Calculated properties

We ran r2SCAN+rVV10 on the thallium lead bismuth oxide TlPb2BiO4 (Cmm2, #35) and found that its formation energy from the elements is -1.18 eV/atom.

When the lanthanum copper beryllium sulfide La3CuBeS6 (P63, #173) is calculated with r2SCAN, the formation energy from the elements is -1.89 eV/atom.

We ran r2SCAN on Rh2RuTeS (P4mm, #99) and found that its formation energy from the elements is -0.22 eV/atom.

We ran r2SCAN on the plutonium iron carbide PuFeC2 (Amm2, #38) and found that its formation energy from the elements is -0.13 eV/atom.

When H2O ice X is calculated with r2SCAN, the formation energy from the elements is -0.74 eV/atom. When H2O (ice, P63/mmc) is measured, the formation enthalpy is -70.4 kcal/mol (273 K, at 0 C, from gaseous H2 and O2).

When Ti3Ta2Ag2C3 (R3m) is calculated with r2SCAN, the formation energy from the elements is -0.64 eV/atom.

When Cu2ZnO2 (I4/mmm) is calculated with r2SCAN, the formation energy from the elements is -0.81 eV/atom.

We ran r2SCAN on the indium aluminum sulfide InAlS3 (Cc, #9) and found that its formation energy from the elements is -1.01 eV/atom.